[LAK ΔSCF on r2SCAN geometries] a-In–Ga–Zn–O with cation ratio In:Ga:Zn = 2:3:1, O atom (neighbours Ga at 1.88 Å (which has 4 O), Zn at 2.09 Å (4 O), In at 2.21 Å (5 O), Ga at 2.23 Å (5 O); 2.1 Å from the defect) at an O vacancy (charge +2; the missing O was bonded to 1 In and 2 Ga; nearest metals In at 2.0 Å, Ga at 2.3 Å, Ga at 2.5 Å, Ga at 3.5 Å and Ga at 3.7 Å) (remark: not checked against measurements; a learned potential made the glass; includes a lasting rearrangement of the glass; without the cell's charged background, about 0.2 eV higher per unit of positive charge): O 1s core-level binding energy shift relative to the O average in the defect-free film = 1.21 eV
[LAK ΔSCF on r2SCAN geometries] a-In–Ga–Zn–O with cation ratio In:Ga:Zn = 1:4:1, O atom (neighbours Ga at 1.84 Å (which has 5 O), Ga at 1.89 Å (5 O), Ga at 2.01 Å (6 O)), defect-free, quenched sample 3 (remark: not checked against measurements; a learned potential made the glass): O 1s core-level binding energy shift relative to the O average in the defect-free film = -0.41 eV
[r2SCAN ΔSCF on r2SCAN+rVV10 geometries] α-cristobalite SiO2(101) surface with 2.4 OSi(CH3)3 and 2.4 OH groups per nm², O atom (in O2S; bonded to S) of reacted SO2 (turned into CH3O2S (with CH3 from the slab, on Si)), coverage 0.61 per nm² (remark: not checked against measurements; one of several forms of this termination; other products may be lower): O 1s core-level shift (CLS) from the line of O bound to S in gas-phase SO2 = -3.82 eV, initial-state term of ΔEB(O 1s) relative to O attached to S in SO2 gas = -2.60 eV, O 1s BE shift due to final-state effects, referenced to O bound to S in SO2 vapor = -1.22 eV
[LAK ΔSCF on r2SCAN geometries] amorphous HfO2 between W(110) electrodes with 6.2 more O per nm², O atom (bonded to 4 Hf at 2.08 to 2.50 Å; 2.6 Å from the defect's centre; 3.7 Å into the amorphous HfO2 from the electrode's outer plane) at interstitial O (1.4 Å outside the electrode's outer plane) in a stack (remark: atoms' shifts narrowly missed their lab check; one small model of the interface; the stack has a lower, rebuilt form; the shift's zero is unsure by a few tenths of an eV): O 1s binding energy shift with respect to the average in defect-free amorphous HfO2 at 3–5.5 Å from the metal = 0.24 eV
[PBEsol ΔSCF on r2SCAN geometries] ordered Hf0.5Zr0.5O2 [Pc], defect pair of a substitutional Y impurity at the Hf site and a substitutional Sr impurity at the Hf site, polar orthorhombic phase, Hf and Zr in alternate (001) planes, charge -1, atom: O with 1 O at 1.49 Å, 1 Zr at 2.14 Å, 1 Y at 2.24 Å and 1 Sr at 2.48 Å, 2.2 Å from the defect (remark: such values missed their lab check; less sure, as charge may have moved towards the hole): ΔEB(O 1s) relative to the same site in the perfect lattice = 2.55 eV, O 1s XPS chemical shift vs. the mean of all oxygen sites in the defect-free crystal = 2.32 eV
[r2SCAN ΔSCF on HSE06 geometries] SiO2 on strain-free, (001)-oriented Si0.25Ge0.75, O atom (bonded to 2 Si at 1.61 to 1.65 Å with an angle of 135°; 3.4 Å from the defect's centre; 1.4 Å into the amorphous SiO2 from the interface) at a Ge dangling bond (backed by two Si and one Ge) (charge -1; 0.7 Å into the Si0.25Ge0.75 from the interface) in a stack (remark: atoms' shifts narrowly missed their lab check; one small model of the interface; the alloy is an ordered stand-in): ΔEB(O 1s) relative to the same atom in the defect-free system = -0.70 eV
[r2SCAN ΔSCF] beta-gallium(III) oxide [C2/m], defect pair of a substitutional In impurity at the Ga site and a substitutional Ca impurity at the Ga site, charge -1, on the Ga site with 6 O at 1.94 to 2.07 Å, atom: O with 2 Ga at 1.83 to 2.00 Å, 1 In at 2.17 Å and 1 Ca at 2.27 Å, 2.2 Å from the defect (remark: such values missed their lab check): ΔEB(O 1s) relative to the same site in the perfect lattice = -0.81 eV, O 1s XPS chemical shift vs. the mean of all oxygen sites in the defect-free crystal = -0.71 eV, initial-state O 1s binding-energy shift with respect to the corresponding site in the pristine crystal = -0.93 eV, final-state relaxation contribution to the O 1s BE shift from the perfect-lattice value at the same site = 0.12 eV
[PBEsol ΔSCF on HSE06 geometries] amorphous HfO2 on amorphous In2O3, O atom (bonded to 2 In at 2.06 to 2.10 Å and 1 Hf at 2.17 Å; 4.1 Å from the defect's centre; 1.4 Å into the amorphous In2O3 from the interface) at Al on In's site with added H (charge +1; 1.0 Å into the amorphous HfO2 from the interface) in a stack (remark: atoms' shifts narrowly missed their lab check; one small model of the interface): ΔEB(O 1s) relative to the same atom in the defect-free system = -0.39 eV, O 1s chemical shift due to initial-state effects, relative to the same atom in the defect-free system = -0.58 eV, final-state component of the O 1s CLS vs. the same atom in the defect-free cell = 0.19 eV
[r2SCAN ΔSCF on HSE06 geometries] a-Al2O3 on a-InGaZn4O7, O atom (bonded to 3 Al at 1.83 Å; 2.5 Å from the defect's centre; 5.0 Å into the amorphous Al2O3 from the interface) at an O vacancy with added N (charge -1; 5.3 Å into the amorphous Al2O3 from the interface) in a stack (remark: atoms' shifts narrowly missed their lab check; one small model of the interface): O 1s core-electron binding energy shift (ΔCEBE), zeroed at the interior average of the amorphous Al2O3 film without the defect = -1.57 eV
[PBEsol ΔSCF on HSE06 geometries] Al2O3 on (0001)-oriented SiC (4H polytype), O atom (bonded to 4 Al at 1.81 to 2.13 Å; 2.3 Å from the defect's centre; 5.0 Å into the amorphous Al2O3 from the interface at the Si face (0001) of 4H-SiC) at an O vacancy (charge 0; 5.3 Å into the amorphous Al2O3 from the interface at the C face (000-1) of 4H-SiC) in a stack (remark: atoms' shifts narrowly missed their lab check; one small model of the interface; not converged with the cell's size): ΔEB(O 1s) relative to the same atom in the defect-free system = 0.11 eV, O 1s chemical shift due to initial-state effects, relative to the same atom in the defect-free system = 0.33 eV
[LAK ΔSCF on r2SCAN geometries] amorphous indium zinc oxide with an atomic In:Zn ratio of 1:3, O atom (neighbours Zn at 2.00 Å (which has 3 O), Zn at 2.04 Å (4 O), In at 2.12 Å (5 O), In at 2.17 Å (6 O); 2.07 Å from the defect) at an O vacancy holding one H (charge +1; as H on metal; the missing O was bonded to 3 In and 1 Zn; nearest metals In at 2.0 Å, In at 2.3 Å, Zn at 2.6 Å, In at 2.7 Å and In at 3.6 Å) (remark: not checked against measurements; a learned potential made the glass; without the cell's charged background, about 0.2 eV higher per unit of positive charge): O 1s core-level binding energy shift relative to the O average in the defect-free film = 0.21 eV
[r2SCAN ΔSCF on HSE06 geometries] a-HfO2 on a-In3GaZn2O8, O atom (bonded to 2 Zn at 1.99 to 2.04 Å, 1 Hf at 2.12 Å and 1 In at 2.22 Å; 2.8 Å from the defect's centre; 1.1 Å into the amorphous In3GaZn2O8 from the interface) at an O vacancy with added NH (charge 0; 0.1 Å into the amorphous In3GaZn2O8 from the interface) in a stack (remark: atoms' shifts narrowly missed their lab check; one small model of the interface; a lower structure may be missing): ΔEB(O 1s) relative to the same atom in the defect-free system = -0.02 eV
[HSE06 ΔSCF] a-HfO2 on a-InGaZnO4, O atom (bonded to 1 H at 0.97 Å, 1 Ga at 1.94 Å, 1 Zn at 2.06 Å and 1 In at 2.29 Å; bonded to the added H; 5.5 Å into the amorphous InGaZnO4 from the interface) at an O vacancy with added 2 H (charge +2; 5.1 Å into the amorphous InGaZnO4 from the interface) in a stack (remark: atoms' shifts narrowly missed their lab check; one small model of the interface; includes a wider rearrangement of the stack; the passivant doesn't stay bonded at the defect): O 1s core-electron binding energy shift (ΔCEBE), zeroed at the interior average of the amorphous InGaZnO4 film without the defect = 2.50 eV
[RPBE ΔSCF on r2SCAN+rVV10 geometries] clean (111) surface of copper, O atom (bonded to H and C; donating an H bond to O) of intact adsorbed 2,2,6,6-tetramethyl-3,5-heptanedione (enol), coverage 0.67 per nm² (remark: not checked against measurements): core-level O 1s binding-energy shift (relative to O bonded to H and C in gaseous Hthd, after adding the adsorbate-free surface's work function) = -0.75 eV
[LAK ΔSCF on r2SCAN geometries] amorphous gallium zinc oxide with an atomic Ga:Zn ratio of 1:1, O atom (neighbours Ga at 1.81 Å (which has 4 O), Zn at 1.92 Å (4 O), Zn at 2.01 Å (4 O); 3.58 Å from the defect) at an O vacancy holding one H (charge -1; as H on metal; the missing O was bonded to 2 Ga and 2 Zn; nearest metals Ga at 1.7 Å, Zn at 2.1 Å, Ga at 2.3 Å, Zn at 2.4 Å and Zn at 2.8 Å) (remark: not checked against measurements; a learned potential made the glass; it may ionize in a larger cell; metals trap two of the electrons; without the cell's charged background, about 0.2 eV higher per unit of positive charge): O 1s core-level binding energy shift relative to the O average in the defect-free film = -0.65 eV
[r2SCAN ΔSCF on HSE06 geometries] SiO2 on the {0001} faces of 4H-SiC, O atom (bonded to 2 Si at 1.64 Å with an angle of 123°; 2.6 Å from the defect's centre; 1.7 Å into the amorphous SiO2 from the interface at the C face (000-1) of 4H-SiC) at an O vacancy (charge 0; 4.3 Å into the amorphous SiO2 from the interface at the C face (000-1) of 4H-SiC) in a stack (remark: atoms' shifts narrowly missed their lab check; one small model of the interface): ΔEB(O 1s) relative to the same atom in the defect-free system = 0.14 eV